Ti-Cu-Ni compound Ti5CuNi2 in P4_2/mmc, No. 131 | MACE-MPA-0 (machine-learned potential) | average volume per atom 14.4 A^3/atom
Pd-Ni-In-Bi compound PdNiInBi in P4mm, No. 99 | PBEsol | E_f -0.06 eV per atom
In3Al2P5 (indium aluminum phosphide) in R-3m, No. 166 | r2SCAN | E_f -0.18 eV per atom
Dy-Cu-Pb compound DyCuPb in F-43m, No. 216 | HSE06 | density of states within about 0.2 eV of the Fermi energy 2.245 states/eV per atom | spin polarization near the Fermi level -94.61 % | largest local spin magnetic moment μ_spin 4.970 Bohr magnetons
Pb5Ge4Si7 in Pm, No. 6 | r2SCAN | E_f 0.27 eV per atom
Y2PtZn in P4/mmm | HISS | compression modulus 87 GPa
C6H6S6 in P21/c, +2.4% uniaxial strain along [010] | HSE06+D3 | largest C–ligand distance in the first coordination shell 1.097 Å | average transverse strain -0.527 %
Ac2O3 (actinium sesquioxide) in P-3m1, No. 164, biaxially strained by -1% in the (0001) plane | OFR2 | electron band mass 0.32 m_0
KNbN2 (potassium niobium nitride) in Fd-3m, No. 227, lattice fixed to that of KVN2 | HSE06 | average distance from each atom to its closest neighbor 2.175 Å | ⟨d⟩ from the Nb site to its 4 NNs 1.770 Å
CsMgIrCl6 (cesium magnesium iridium chloride) in P312, No. 149 | r2SCAN | average volume per atom 30.2 A^3/atom
Mn2NiMoO6 (manganese nickel molybdenum oxide) in R3, No. 146 | HSE06 (remark: doubtful) | largest local spin magnetic moment μ_spin 4.231 Bohr magnetons
Ir2AgCuAl6 in P3m1 | MACE-MPA-0 (machine-learned potential) | E_f -0.46 eV per atom